Computed values

compound; symmetry; theory; shear modulus [GPa]; E-modulus [GPa]; lateral contraction ratio ν; density [g cm⁻³]; bulk modulus B [GPa]; universal elastic anisotropy index
Sm2Mo2C3; C2/m, monoclinic; r²SCAN; 71.0; 185; 0.31; 8.04; 158; 0.39
Rb2Sr(SeO4)2; R-3m, rhombohedral; r²SCAN; 19.6; 50.9; 0.30; 4.29; 41.9; 0.26
Ca3YAl8; R3m; r²SCAN; 50.9; 122; 0.20; 2.82; 66.6; 0.01
SrAgO2; P4/mmm; r²SCAN; 53.1; 136; 0.28; 6.37; 96.0; 2.0